Calculated properties

## GaAs (space group F-43m, #216), interstitial H atom at the Ga-type core of the Frank partial of vacancy character, (111) stacking fault bounded by a 1/3⟨111⟩ partial running along ⟨110⟩, minimum-energy core found, linear defect density 1 per 16.0 Å
HSE06 on r2SCAN geometries results
remark: not checked against measurements
stable q (core site, EF − EV = Eg/2): 1 e
most stable charge state in the bulk with the Fermi level at mid-gap: 1 e
(+1/-1) transition level above the bulk valence band maximum for the defect in bulk material: 0.92 eV

## dissociation of NbI5* into NbI4* and I* on the Si-terminated NbSi2(10-12) surface precovered with 13.7 Si atoms/nm², simulation cell of 1.53 nm² in the surface plane
optB88-vdW//rev-vdW-DF2 results
remark: the same calculation in rev-vdW-DF2 missed its lab check on clean surfaces' barriers; the surface itself rearranges; the layer has a lower arrangement that the search missed; the barrier may be too high, as the path starts above the reactants' lowest state; no saddle was found on the path
energy barrier of the proposed pathway from the adsorbed reactant: 0.29 eV

## hexagonal GaN, defect pair of a F interstitial defect and a Ge-for-Ga substitution, charge +1, spin 1/2, about C1 symmetry, nucleus: Ga with 4 N at 1.95 to 1.97 Å, 2.65 Å from the atom with the most spin
PBEsol on HSE06 geometries results
remark: this charge is never the stable one
nuclear quadrupole coupling constant (NQCC) of gallium-69: -2.98 MHz
net unpaired spin inside the atomic Voronoi polyhedron: 0.001 electrons

## Cr/Mg(0001) (single adatom)
transition-state theory on PBEsol with r2SCAN+rVV10's prefactor results
remark: the same calculation in r2SCAN+rVV10 missed its lab check on barriers; only a scale, as the barrier is under 3 kT
Γ_hop per path in the easiest direction at 25 °C: 9.2e+11 s⁻¹
Γ_hop per path in the easiest direction at 100 °C: 1e+12 s⁻¹
Γ_hop per path in the easiest direction at 250 °C: 1.1e+12 s⁻¹
Γ_hop per path in the easiest direction at 400 °C: 1.2e+12 s⁻¹

## bare Mo(110), gain peak (mostly the C-O stretch of O bonded to C and two Mo; the higher in wavenumber of 2 such) in the infrared difference spectrum (after less before, reacting groups only, field normal to the surface, 20 cm-1 line width) of the step W(CO)6 → W(CO)5* + CO*, 1.1 nm² cell
r2SCAN+rVV10 results
remark: not checked against measurements; the product may have lower forms
IR intensity gain per cell, expressed as a single line of equal peak height: 15 km/mol

## gaseous GaH(NMe2)2, name: bis(dimethylamido)hydridogallium
binary-encounter-Bethe (BEB) theory on G0W0 levels//ωB97X-D3(BJ) results
remark: not checked against measurements
electron-impact TICS at 50 eV: 19.7 Å²
electron-impact TICS at 70 eV: 20.8 Å²
electron-impact TICS at 100 eV: 20.3 Å²
electron-impact TICS at 200 eV: 16.3 Å²
electron-impact TICS at 500 eV: 9.82 Å²
electron-impact TICS at 1000 eV: 6.05 Å²

## bare hexagonal La2O3(0001), surface O atom (bonded to H and 3 La; 0.5 Å above the adsorbate-free surface's top heavy atom) beside reacted HF (split into F (on La) and H (on O)), coverage 0.83 per nm²
r2SCAN ΔSCF on r2SCAN+rVV10 geometries results
remark: its lab check passed, but had no case like this; other products may be lower; a little less sure, as it converged slowly
BE(O 1s) relative to E_vac of the surface prior to adsorption (single-line experimental calibration): 535.87 eV

## phosphorus substituted on an Mo site at the coincidence interface of tetragonal MoSi2(110) with Si-terminated 3C-polytype SiC(111), solute in place of Mo, 1.1 Å away from the interface plane, areal density one solute per 0.71 nm², 4:9 cell matching, rotation angle 0.1°, SiC in-plane strains of -2% and -2.3%
r2SCAN meta-GGA results
remark: not checked against measurements; an idealized interface, with no sites tried inside the SiC
E_seg vs. substitutional solute in bulk MoSi2 (E_seg < 0: segregation favored): -2.83 eV